Q: What does r²SCAN give for monoclinic InAu2Bi intermetallic [Pm] (pressure: 8 GPa)?
A: The frequency of the lowest Γ-point optical mode (negative values denote imaginary frequencies) is 27.48 cm⁻¹.

Q: What does PET-OMAD-S (machine-learned potential) give for rhombohedral Bi2Ga5PSb2 [R3m]?
A: The frequency of the lowest Γ-point optical mode (negative values denote imaginary frequencies) is 24.57 cm⁻¹.

Q: What does PET-OMat-S (machine-learned potential) give for tetragonal As2BiGa4P [I-4]?
A: The frequency of the lowest Γ-point optical mode (negative values denote imaginary frequencies) is 62.11 cm⁻¹.

Q: What does GGA-PBEsol give for C15 Cr2Nb (uniaxial [110] strain of +1.2%)?
A: The frequency of the lowest Γ-point optical mode (negative values denote imaginary frequencies) is 191.5 cm⁻¹.